| Compound | Space group | Theory | Remark | Result |
|---|---|---|---|---|
| brownmillerite In₂Sr₂O₅ | Ima2 | py-sc-fermi, on r2SCAN+rVV10's energies with HSE06's band edges | for the dopant alone | log10 of the free electron concentration in cm⁻³ at 300 K 7.8; E_C − E_F at 300 K 0.65 eV |
| α-zinc orthovanadate | - | py-sc-fermi, on r2SCAN's energies with HSE06's band edges | or less | log10 of the free electron concentration in cm⁻³ at 300 K 0.00 |